Computed values

When C-site Rh in 3C-silicon carbide (charge state +1, free-carrier scattering neglected, defect concentration 1 × 10²⁰ cm⁻³) is calculated with PBEsol (partly with r²SCAN force constants) + T-matrix and Boltzmann transport (remark: the same calculation in r2SCAN missed its lab check on dopants that give free carriers; the defect's scattering is probably a little low; may not be converged in the phonon mesh; from a small supercell, whose images affect the defect strongly), the 300 K lattice thermal conductivity with phonon MFPs boundary-limited to 20 nm is 29.1 W/mK, the 300 K lattice thermal conductivity with phonon MFPs boundary-limited to 100 nm is 65.2 W/mK and the 300 K lattice thermal conductivity with phonon MFPs boundary-limited to 1000 nm is 112 W/mK.